crystal  space group  system  theory  remark  energy of substitution [eV]
Al$_2$InP$_2$As  P6$_3$mc, no. 186  S$_{As}$, 1 in 8  r2SCAN  doubtful  -0.06
MgH$_6$Cu$_3$O$_6$Cl$_2$  P-3m1, no. 164  F$_{O}$, 1 in 18  HSE06  -  0.23
FeAl6  Cmcm  Cd substituting for Al (site 1 of 3), 1 in 24  PBEsol  -  0.67
CoIrSi4  P4/mmm  Au substituting for Ir, 1 in 4  SevenNet-0 (machine-learned potential)  -  1.65
Mg3Cd3SSe5  Cm  Li substituting for Mg (site 2 of 3), 1 in 9  LDA  doubtful: it includes the strain energy of another functional's geometry  1.53
Zn$_3$MgBa$_2$Si$_4$  P-4m2, no. 115  Li$_{Zn}$ (4-fold site), 1 in 12  r2SCAN  -  0.19
In3NSb2  I-4m2  Sn substituting for In (next to 4 Sb), 1 in 15  PET-OMat-S (machine-learned potential)  -  0.17
Al$_2$PSb  Pmc2$_1$, no. 26  Pb$_{Al}$ (site 2 of 2), 1 in 16  N12  -  1.41
D022 Al$_3$Ti  -  Sb$_{Al}$ (site 1 of 2), 1 in 27  PBEsol  -  0.46
BaYMnS4  P21/m  Ca substituting for Ba, 1 in 4  r2SCAN  -  0.89
GaIn$_3$Se$_2$S$_2$  P3m1, no. 156  Al$_{In}$ (site 4 of 6), 1 in 18  MACE-MPA-0+D3(BJ) (machine-learned potential)  -  -0.51
NiCuSrP$_2$  I-4m2, no. 119  Co$_{Ni}$, 1 in 5  r2SCAN  -  0.58
ZnPbSe$_2$  P6$_3$mc, no. 186  Ag$_{Pb}$, 1 in 8  rev-vdW-DF2  doubtful  1.43
YB$_4$  P4/mbm, no. 127  Sr$_{Y}$, 1 in 8  PET-OMat-S (machine-learned potential)  -  1.46
anti-ThCr2Si2-type BiLa$_2$O$_2$  -  Y$_{Bi}$, 1 in 5  r2SCAN+D3(BJ)  -  2.18
CoLa$_2$MgC  P4/mmm, no. 123  P$_{C}$, 1 in 6  LDA  -  -1.80
Au$_2$PdMg$_8$  Immm, no. 71  In$_{Mg}$ (next to 2 Au, 8 Mg and 2 Pd), 1 in 32  r2SCAN  -  0.05
Al$_2$Ga$_3$InSb$_6$  P2, no. 3  Ge$_{Ga}$ (6-fold site), 1 in 12  r2SCAN  doubtful: the cells may differ in a second way, such as a distortion that only some of them made, so their differences needn't come from the stated change  0.52
Sn$_2$AlMgSr  I-4m2, no. 119  Ga$_{Sn}$, 1 in 10  rev-vdW-DF2  doubtful: it includes the strain energy of another functional's geometry  -0.16
Zr8N3O2  C2/m  Sn substituting for Zr (next to 2 N and 2 O), 1 in 16  r2SCAN  -  2.53
Sn$_6$Cu$_3$AuCo$_2$  P312, no. 149  Fe$_{Co}$ (next to 2 Cu and 6 Sn), 1 in 6  PBEsol  -  0.58
Al$_3$Sc$_9$O$_2$  P-3m1, no. 164  Zn$_{Al}$ (site 1 of 2), 1 in 6  HSE06  doubtful: it includes the strain energy of another functional's geometry  0.38
HfVSi2O7  C2  N substituting for O (site 1 of 4), 1 in 21  r2SCAN  -  3.61
Pd$_5$MgSrP$_2$  P4/mmm, no. 123  As$_{P}$, 1 in 8  PBEsol  -  0.52